Compound & Symmetry & Case & Theory & Remark & ¹⁹F isotropic hyperfine interaction A$_{iso}$ [MHz] & b(¹⁹F) in A∥ = a + 2b [MHz] \\
\hline
low quartz (silica) & - & fluorine-fluorine pair (FO–FO), charge -1, spin 1/2, about C1 symmetry, nucleus: F with 1 Si at 1.58 Å, part of the defect, 3.09 Å from the atom with the most spin & HSE06 & this charge is never the stable one; in a test radical the isotropic part was over 25% off the all-electron value & -0.38 & 0.98 \\
monoclinic HfO2 & P21/c & N on O's site next to interstitial F, charge -1, spin 1/2, on the O site with 3 Hf at a mean 2.08 Å, about C1 symmetry, nucleus: F with 1 N at 2.15 Å, 3 Hf at 2.20 to 2.57 Å and 3 O at 2.34 to 2.46 Å, part of the defect, 2.15 Å from the atom with the most spin & r²SCAN on HSE06 geometries & this charge is never the stable one; in a test radical the isotropic part was over 25% off the all-electron value & 577 & 153 \\
4H-SiC & P63mc & F on C's site next to a vacancy of Si, 4H polytype, charge 0, spin 1/2, on the hexagonal site of C and the quasi-cubic site of Si, about C1 symmetry, nucleus: F with 2 Si at 1.89 to 1.94 Å, part of the defect, 3.48 Å from the atom with the most spin & HSE06 & in a test radical the isotropic part was over 25% off the all-electron value & -10.4 & 1.48 \\
InGaZnO4 & P2/m & Mg on Zn's site next to interstitial F, Ga and Zn ordered in rows, charge 0, spin 1/2, about C1 symmetry, nucleus: F with 1 Ga at 1.85 Å and 1 Mg at 1.88 Å, part of the defect, 2.26 Å from the atom with the most spin & r²SCAN on HSE06 geometries & a lower, rearranged state exists; in a test radical the isotropic part was over 25% off the all-electron value & 65.7 & 76.4 \\
sinoite (disilicon dinitride oxide) & - & fluorine-vacancy pair (FO–VSi), charge -1, spin 1, about C1 symmetry, nucleus: F with 1 Si at 1.58 Å, part of the defect, 3.01 Å from the atom with the most spin & PBEsol on HSE06 geometries & in a test radical the isotropic part was over 25% off the all-electron value & -7.74 & 1.30 \\
alpha-aluminum oxide & - & fluorine-vacancy pair (FO–VAl), charge -1, spin 1/2, about C1 symmetry, nucleus: F with 3 Al at 1.84 to 2.05 Å, part of the defect, 3.1 Å from the atom with the most spin & PBEsol on HSE06 geometries & in a test radical the isotropic part was over 25% off the all-electron value & -3.39 & 1.82 \\
α-gallium nitride & - & fluorine-vacancy pair (FN–VGa), charge 0, spin 1/2, about C1 symmetry, nucleus: F with 3 Ga at 2.06 to 2.11 Å, part of the defect, 3.62 Å from the atom with the most spin & PBEsol on HSE06 geometries & in a test radical the isotropic part was over 25% off the all-electron value & -5.42 & 1.05 \\